DFT results

When La3Y2Mg3(013) [Immm] (Y termination above La) is calculated with DFT-r2SCAN, the work function is 2.8 eV. When a neutral strontium monovacancy (VSr) in SrPd2Si2 [I4/mmm] (Sr-rich) is calculated with DFT-r2SCAN, the unrelaxed formation energy is 3.65 eV and the change of net moment is 0.0 μB. When a pair made of a magnesium-for-silicon substitution and a tin-for-silicon substitution (MgSi–SnSi) in quartz (silica) [P3221] is calculated with DFT-HSE06 (remark: the host may rearrange around Mg_Si–Sn_Si(+2)), the net spin moment (charge +2) is 2 μB. When Sc3Mg3Rh2(11-20) [P-62m] (half a plane of Sc termination above Sc) is calculated with DFT-r2SCAN, the work function is 3.1 eV.